With DFT (PBEsol), we obtain for TiAgAl2 in P4/mmm a volume of 15.8 Å³/atom.